1. Ru (space group P6_3/mmc, No. 194), vacancy-mediated migration of Co, substituting for Ru, as a complex with a vacant Ru site: RPBE on r²SCAN geometries magnetic moment of Co (in the lowest state) 0.96 μB
2. Ta2C (space group P-3m1, No. 164), vacancy-mediated migration of Co, substituting for Ta, as a complex with a vacant Ta site: r2SCAN meta-GGA magnetic moment of Co (in the lowest state) 1.33 μB, relaxation volume (in the lowest state) -6.4 Å³, shortest Co-C distance (in the lowest state) 2.04 Å
3. Zr (space group P63/mmc), Co on Zr's site: r2SCAN meta-GGA magnetic moment of Co 1.74 μB, relaxation volume -11.7 Å³, shortest Co-Zr distance 2.80 Å
4. RuAl (space group Pm-3m, No. 221), Co substituting for Ru at the (110) antiphase boundary, 1/2[1-11] shift, after a sideways translation away from the ideal geometry: r2SCAN meta-GGA magnetic moment of Co (on the site nearest the fault plane) 1.34 μB, magnetic moment of Co (far from the fault) 0.40 μB